Calculations on Co_Al at the Σ3 (112)[11̄0] STGB in CsCl-type RuAl (A = 0.87 nm² per solute) with RPBE (remark: not checked against measurements) yield a segregation energy from a substitutional site in bulk RuAl (negative if bound) (most stable site) of -0.45 eV.